gas-phase dissociative electron attachment e⁻ + LaMeCl2 → LaCl2 + CH3⁻ by ωB97M-V//ωB97X-D3(BJ) (remark: not checked against measurements) -> thermochemical onset at 0 K 2.82 eV
MoOBr3 on β-Mo2N(001) with both Mo and N atoms in the terminating layer by detailed balance with unit sticking on optB88-vdW//rev-vdW-DF2 (remark: the same calculation in rev-vdW-DF2 missed its lab check on binding energies) -> log10(k_des/s⁻¹) at 200 °C -39.7, log10(k_des/s⁻¹) at 300 °C -29.4, log10(k_des/s⁻¹) at 400 °C -22.1
amorphous indium-zinc oxide (1:1 In:Zn), O atom (neighbours Zn at 1.98 Å (which has 4 O), Zn at 2.00 Å (4 O), Zn at 2.06 Å (4 O), In at 2.17 Å (5 O); 2.73 Å from the defect) at an O vacancy (charge 0; the missing O was bonded to 3 In; nearest metals In at 1.8 Å, In at 1.9 Å, In at 2.7 Å, Zn at 3.0 Å and Zn at 3.3 Å) by LAK with a full core hole on r²SCAN geometries (remark: such values missed their lab check; a learned potential made the glass) -> O K-edge absorption onset shift relative to the same atom without the defect -0.21 eV, O K-edge absorption centroid shift relative to the same atom without the defect -0.10 eV
gaseous pentacarbonyliron (Fe(CO)5), O atom (bonded to C; the lower in binding energy of 2 such; one of 3 alike), isolated molecule by r²SCAN on r²SCAN+rVV10 geometries -> Q_Bader of O (ground state) -1.14 e, atoms-in-molecules (AIM) charge on O with the core vacancy present and its charge counted -0.66 e
short-circuited Mo(110)/Hf0.5Zr0.5O2(001)/Mo(110) capacitor with a polar Pca2_1 film, 8 cation planes thick, ordered alloy, bcc Mo strained to fit the film, abrupt single-domain model, polarization counted from cubic fluorite, with 1/6 O removed for each outermost cation at its top interface, at the top electrode by PBEsol with a finer k-mesh on r²SCAN+rVV10 geometries (remark: the same calculation in r2SCAN+rVV10 missed its lab check; includes any change in the interface's bonding) -> change in the interfacial barrier EC − EF on ferroelectric switching (P away from minus toward the electrode) 0.14 eV
2H-tungsten disulphide, P-for-S substitution by HSE (remark: not checked against measurements) -> highest stable charge state 0.00 e, minimum stable charge q_min -1 e
a 4-atom Sn cluster on Mo(110), unreacted with the surface by GGA-PBEsol (remark: the same calculation in r2SCAN+rVV10 missed its lab check) -> energy of the heaped or upright form less the flat-lying form 1.41 eV
the aqueous cleavage of the Si-Si bond of SiH2(OH)-Si(SiH3)3 (a cluster model of silicon) by water, 3 further explicit waters, in pure water, direct path with no adduct by r²SCAN-D4/SMD//B3LYP-D4 (remark: this method missed its lab check) -> Gibbs free energy of the reactant complex relative to the separated reactants at 25 °C 8.5 kJ/mol, first-step activation free energy measured from the separated reactants (Si–O formation with Si–Si scission and H transfer, 25 °C) 70.6 kJ/mol, Gibbs energy with respect to the infinitely separated reactants of the intermediate with the bond cleaved and a new group attached to the centre at 25 °C 37.5 kJ/mol, ΔG of the product complex vs. separated reactants (25 °C) -66.8 kJ/mol
free-standing (100) slab of monoclinic (P21/c) ZrO2 with 8 cation layers, bare by one-shot HSE06 on r²SCAN+rVV10 orbitals and geometries (remark: not checked against measurements; the k-mesh can miss a band edge) -> electron affinity E_vac − EC (bulk EC, avg. of both faces) 3.18 eV
Ca2ZrO4 member of the Ruddlesden-Popper homologous series, (001) film at +2% biaxial strain, space group Pbca by HSE06 on r²SCAN+rVV10 geometries (remark: not checked against measurements) -> calculated electronic band gap 5.41 eV
β-Si3N4(0001) with 6.0 NH2 and 6.0 NH per nm², C atom (in C6H19HfN4; bonded to 3 H and N; one of 2 alike) of the adsorbed product of the step N-Hf(NEtMe)3* + N2H4 → N-Hf(NEtMe)2(NHNH2)* + HNEtMe (earlier: Hf(NEtMe)4 binds at N-H and loses NEtMe as HNEtMe), coverage 0.67 per nm² by HSE06 ΔSCF on r²SCAN+rVV10 geometries (remark: its lab check passed, but had no case like this; the product may have lower forms) -> binding energy Eb of the carbon 1s level with respect to the vacuum level of the surface without adsorbates (calibrated to one measured line) 289.36 eV
bare m-HfO2(-111) surface, Cl atom (bonded to 2 Hf of the surface) of reacted SiCl4 (split into Cl3Si (on Hf and O) and Cl (on Hf)), coverage 0.76 per nm² by HSE06 ΔSCF on r²SCAN+rVV10 geometries (remark: not checked against measurements; other products may be lower) -> Cl 2p3/2 binding energy shift relative to Cl bonded to Si in gas-phase SiCl4 -3.24 eV
bare Cu(111), reaction Hf(NMe2)4 → C8H23HfN4* + H* (by C-H scission; Hf(NMe2)4 = tetrakis(dimethylamido)hafnium) at a full inhibitor layer of CF3COOH (bound by CF3COOH → C2O2F3* + ½ H2; 6.1 per nm²), 1.48 nm² cell by rev-vdW-DF2//r²SCAN+rVV10 (remark: not checked against measurements; a product has no bond to the surface, and might desorb; a surface atom is drawn up, over an unknown barrier; the inhibitors move aside, over an unknown barrier) -> reaction energy before product desorption, relative to the separated reactants 0.13 eV
diamond cubic Si [Fd-3m], C on Si's site next to a vacancy of Si, in its lowest form at each charge by HSE -> change in charged-state formation energy at EF = VBM, q = +1, hydrostatic ΔV/V = -1.5% -237 meV, change in charged-state formation energy at EF = VBM, q = +1, hydrostatic ΔV/V = +1.5% 202 meV, ΔEf at +2% biaxial strain in the (001) plane, lowest-energy defect orientation, q = +1, EF = E_VBM 433 meV, formation energy at +1% strain under [110] uniaxial stress relative to the unstrained crystal, charge state +1, energetically most favourable orientation, Fermi level at the valence band maximum 41 meV
gas-phase dissociation GeCl4(PMe3) → GeCl3(PMe3) + Cl by PBE0-D3(BJ)//ωB97X-D3(BJ) (remark: not checked against measurements) -> BDE at 0 K 3.15 eV
amorphous InGaZnO4, O atom (bonded to 3 In and 1 Ga; 2.94 Å from the defect) at interstitial H (charge -1; as a hydroxyl; nearest metals In at 2.4 Å, Zn at 2.5 Å, Ga at 2.6 Å, Zn at 2.9 Å and In at 3.0 Å) by LAK on r²SCAN geometries (remark: such values missed their lab check; a learned potential made the glass; the structure isn't a minimum in HSE06; it may ionize in a larger cell; metals trap two of the electrons, and in HSE06 such forms are almost never as stable as charge +1) -> nuclear quadrupole coupling constant C_Q of ¹⁷O 3.53 MHz
[Bi(NH3)2(OH)(H2O)3]²⁺(aq), roughly octahedral, singlet by ωB97M-V/SMD//B3LYP-D4 with no outer waters -> energy of the highest occupied molecular orbital -10.584 eV, energy of the lowest unoccupied molecular orbital (which may be diffuse) 0.557 eV, continuum solvation free energy ΔG_solv -903.9 kJ/mol, electric dipole moment μ (centre-of-mass origin) 8.10 D
the reaction Ti(C2H5)CpCl2* + H* → TiCpCl2* + C2H6* on Al-terminated Al3Ti(110) by harmonic transition-state theory on optB88-vdW//rev-vdW-DF2 (remark: the same calculation in rev-vdW-DF2 missed its lab check on barriers; a bond is so stretched that an adsorbate may be little more than its pieces; the barrier may be far too high, as the path may not begin at the reactant's lowest pose; the path may not begin at the reactant's pose) -> log10(kf/s⁻¹) at 200 °C, per site at unit coverages 3.0, log10(kf/s⁻¹) at 300 °C, per site at unit coverages 4.7, log10(kf/s⁻¹) at 400 °C, per site at unit coverages 6.0
single Cr atom on unsupported monolayer hexagonal BN with a one-ring, six-atom pore by RPBE on r²SCAN+rVV10 geometries (remark: the same calculation in r2SCAN+rVV10 missed its lab check) -> adsorption energy at the most stable site, relative to the isolated atom (positive = bound) 4.15 eV, ΔE_min (ref. adatom on pristine sheet) -4.28 eV
gas-phase dissociative electron attachment e⁻ + ZnCl(OiPr) → ZnCl + OiPr⁻ by PBE0-D3(BJ)//ωB97X-D3(BJ) (remark: not checked against measurements) -> thermochemical onset at 0 K 1.78 eV
Cl-terminated Si0.5Ge0.5(100)-(2×1) surface with one Cl per dimer atom, etch step (*Si)2GeCl2 + H(g) → (*Si)GeHCl2 + *Si• (H• breaking the Ge-Si back bond, from the Ge side; once the site has reacted with 1 Cl2), at a site where one Ge atom starts bonded to Cl at 2.14, Cl at 2.24, Si at 2.37, Si at 2.46 Å, 1.22 nm² cell by RPBE//r²SCAN+rVV10 (remark: not checked against measurements; includes the strain of a crowded layer; one random arrangement of the alloy) -> reaction energy relative to the separated reactants -1.81 eV, product energy relative to the isolated reactants, at the most favourable site found -1.99 eV
bare tungsten(110), bis(cyclopentadienyl)dimethylhafnium adsorbed on a full inhibitor layer of (dimethylamino)trimethylsilane (bound by SiMe3(NMe2) → SiC5H14N* + ½ H2; 2.0 per nm²), 1.48 nm² cell by r²SCAN+rVV10 -> closest H···H contact between the adsorbed molecule and the inhibitor layer 2.20 angstrom, z(Hf, precursor) − z(top heavy atom, undisturbed layer) 2.6 angstrom, net charge of the adsorbed molecule by Bader charge analysis -0.01 e
gaseous TaCl2I, name: dichloroiodotantalum by ωB97M-V//ωB97X-D3(BJ) (remark: not checked against measurements; a ground state's spin is unsure; probably a little low, as the bonds to iodine come out too short) -> vertical first electron affinity 1.35 eV
MoP [P-6m2], free-standing 3.02 nm thick (0001) film, 19 atomic layers, both faces P-terminated, 300 K, current along [11-20], by projection on atomic spheres by r²SCAN -> fraction of the ballistic conductance carried by layer 1 from the top (P) 3.4 %, fraction of the ballistic conductance carried by layer 2 from the top (Mo) 10.3 %, fraction of the ballistic conductance carried by layer 3 from the top (P) 0.9 %, fraction of the ballistic conductance carried by layer 4 from the top (Mo) 8.2 %, fraction of the ballistic conductance carried by layer 5 from the top (P) 0.5 %, fraction of the ballistic conductance carried by layer 6 from the top (Mo) 10.4 %